Simulation summary

MoIr–ZnO(0001) interface; r2SCAN with HSE06 band edges (remark: this method failed its lab check); electron barrier: 0.64 eV; hole barrier: 1.86 eV
P4/mmm TaRu(111) on P4mm PbTiO3(100); r2SCAN+rVV10; shortest distance across: 2.09 Å; interface dipole: -0.76 eV
Cmcm ZrGe2(010)/F-43m GaN(110); r2SCAN+rVV10 with HSE06 band edges (remark: this method failed a lab check: a barrier's change between two metals on one substrate); electron barrier: 0.88 eV; hole barrier: 2.13 eV
P63mc BeO(10-10)/P4/nmm LaCuOSe(100) junction; r2SCAN+rVV10 with HSE06 band edges; valence offset (film less substrate): -3.20 eV; conduction offset (film less substrate): 3.77 eV
C2/m As2Te3(100)/P42/mbc SeO2(100) junction; r2SCAN+rVV10 with HSE06 band edges; valence offset (film less substrate): 4.01 eV; conduction offset (film less substrate): -0.34 eV
Pm-3m LuPd(110)/R-3m KPrTe2(10-14) junction; r2SCAN+rVV10; shortest distance across: 3.03 Å; interface dipole: 0.27 eV
β-Al0.25Ga1.75O3/β-AlGaO3 heterostructure on β-Al1.25Ga0.75O3(001); a dielectric-dependent hybrid + spin-orbit coupling; electron barrier from the first layer into the second: 0.807 eV; theoretical first layer's gap: 5.494 eV; theoretical second layer's gap: 6.410 eV
Al0.6875Ga0.3125Sb/GaP0.0625Sb0.9375 heterostructure on InAs(001); HSE06 + spin-orbit coupling; electron barrier from the first layer into the second: -0.459 eV; hole barrier from the first layer into the second: -0.260 eV; theoretical first layer's gap: 1.298 eV; theoretical second layer's gap: 0.579 eV